First-principles data

r2SCAN with semicore states predicts that an O atom (bonded to 1 In, 1 Ga and 2 Zn at 1.90 to 2.17 Å) in low-density a-InGaZnO4 (ρ = 4.75 g/cm³) (quenched, defect-free, sample ID 8) (remark: such values missed their lab check; a learned potential made the glass; the sign means little, as η is near 1) has an oxygen-17 quadrupolar coupling C_Q of -2.26 MHz.